DFT results

[PBEsol] monoclinic Ti₂Nb₂Ge₇Si (C2, No. 5): average DOS within approximately ±0.4 eV of the Fermi level = 0.359 states/eV per atom
[r2SCAN] Co3Ru3Ge2Si (P-62m): average DOS within approximately ±0.4 eV of the Fermi level = 0.690 states/eV per atom, spin polarisation in the vicinity of the Fermi level = -50.15 %, largest local magnetic moment (spin contribution) = 1.862 μ_B
[PBEsol] rhombohedral Ba₄CaTe₅ (R-3m, No. 166) (remark: without LO-TO splitting): highest phonon wavenumber at q = 0 (without LO–TO splitting) = 185 cm⁻¹
[r2SCAN] trigonal BaLa₂Se₃ (P-3m1, No. 164), neutral vacant Se site (Va(Se)) (next to 3 Ba and 3 La), 24-atom supercell: average DOS within approximately ±0.4 eV of the Fermi level = 0.523 states/eV per atom
[r2SCAN] tetragonal BaRhB(1 0 1) surface (P4/nmm, No. 129), 10.8 Å thick layer (remark: doubtful): average DOS within approximately ±0.2 eV of the Fermi level = 0.655 states/eV per atom
[PBE0] trigonal NaCuTiF₆ (P312, No. 149): absorption edge at α = 10 μm⁻¹ = 3.469 eV, reflectance (589 nm) = 9.440 %, optical constant n at 589 nm = 1.887, k (589 nm) = 0.000, optical constant n at 193 nm = 0.997, k (193 nm) = 0.229
[WC] orthorhombic Pt₅Ag(1 0 0) surface (Cmmm, No. 65), 7.9 Å thick layer: average DOS within approximately ±0.2 eV of the Fermi level = 1.364 states/eV per atom
[r2SCAN+D3(BJ)-ATM] Nb2Ru6B (Fm-3m), (111) surface, 13.6 Å film: average DOS within approximately ±0.2 eV of the Fermi level = 0.876 states/eV per atom
[HSE06] TaWCr2 (Fm-3m), (110) surface, 8.6 Å film: theoretical band gap Eg = 0.00 eV
[PBEsol] orthorhombic ZrIr₂Si(0 0 1) surface (Cmcm, No. 63), 6.9 Å thick layer: vacuum work function = 4.72 eV
[HSEsol] IrCo6Ni (P-6m2) (remark: doubtful: the run may have ended in a false, metastable or unconverged electronic or spin state): average DOS within approximately ±0.4 eV of the Fermi level = 0.449 states/eV per atom, spin polarisation in the vicinity of the Fermi level = -52.40 %, largest local magnetic moment (spin contribution) = 2.090 μ_B
[HSE06] rhombohedral LaGaO3 (R-3c), Ti substituting for Ga, 25% Ti: lattice parameter along the a axis = 5.577 angstrom, c-axis lattice parameter = 13.27 angstrom, average bond length at the dopant site (6 nearest neighbors) = 2.019 angstrom, change in cell volume per atom = 1.481 %
[PBEsol] Mg2Zr2PdPt3 (Imm2): average DOS within approximately ±0.4 eV of the Fermi level = 0.562 states/eV per atom, alloy formation enthalpy from the P63/mmc parent compounds MgZrPd₂ and MgZrPt₂ = -10.11 meV per atom
[r2SCAN+rVV10] triclinic lanthanum disilicate (P1, No. 1), P dopant on an O site (P(O)) (site 1 of 14), substituted fraction x = 1/28 (remark: doubtful: it includes the strain energy of another functional's geometry): energy of substitution = 6.80 eV
[BEEF-vdW] orthorhombic ZrNb₂Mo₂(0 0 1) surface (Cmcm, No. 63), 4.7 Å thick layer: average DOS within approximately ±0.2 eV of the Fermi level = 1.256 states/eV per atom
[r2SCAN] rhombohedral PdNi₃Ga₃Al (R3, No. 146), neutral Ni-on-Al antisite defect (Ni(Al)), 32-atom supercell: average outward movement of the atoms coordinating the defect site = -0.016 angstrom, largest displacement of a host atom = 0.111 angstrom
[r2SCAN+rVV10] trigonal Ta₂WSe₂Te₄ (P3m1, No. 156), neutral vacant Ta site (Va(Ta)) (site 2 of 2), 36-atom supercell: average outward movement of the atoms coordinating the defect site = 0.029 angstrom, largest displacement of a host atom = 0.142 angstrom
[PET-MAD-S 1.6 (machine-learned potential)] trigonal Cs₂SiH₆ (P-3m1, No. 164) (remark: doubtful: it relaxed to a cell whose proportions differ from the given one's by over 8%): elastic tensor component C44 = 10.69 GPa, νH = 0.219, longitudinal acoustic velocity (polycrystalline average) = 3.032 km s⁻¹, transverse elastic wave velocity in the polycrystal = 1.818 km s⁻¹, Debye temperature from elastic wave velocities = 238.3 K
[PBEsol] tetragonal Fe₂PtPdNi₂ (P4/mmm, No. 123): volume per atom = 12.4 Å3/atom
[HSE06] YScSe2 (R3m), neutral Se vacancy (site 2 of 2), 28-atom cell, from the pure elements (remark: doubtful: it includes the strain energy of another functional's geometry): energy of formation = 4.83 eV
[MS-B86bl] orthorhombic V₂Pd₃(1 1 0) surface (Cmcm, No. 63), 8.9 Å thick layer: vacuum work function = 3.82 eV
[PBEsol] tetragonal MgLaY(1 0 0) surface (I4mm, No. 107), 7.5 Å thick layer: theoretical band gap Eg = 0.00 eV
[r2SCAN] tetragonal yttrium niobate, Sb dopant on an Y site (Sb(Y)), substituted fraction x = 1/8 (remark: doubtful: the cell's symmetry or starting geometry may have kept it from a lower structure): energy of substitution = 7.98 eV
[LDA] monoclinic Al₆PAs₅ (Cm, No. 8), neutral vacant Al site (Va(Al)) (site 3 of 4), 36-atom supercell (remark: doubtful): net spin magnetic moment per cell = 0.000 μ_B, largest local magnetic moment (spin contribution) = 0.000 μ_B